tetragonal CaNiSiGe₂ (#107) by PET-OMat-S (machine-learned potential) -> energy of formation -0.44 eV/atom
orthorhombic BaSrAg₂Ge₆ (#38) by PET-OMAD-S (machine-learned potential) -> energy of formation -0.36 eV/atom
tetragonal RbInF₂Cl₂ (#123) by r²SCAN -> energy of formation -2.34 eV/atom
orthorhombic AgAlSeS (#24) by rMS-RPBEl -> energy of formation -0.63 eV/atom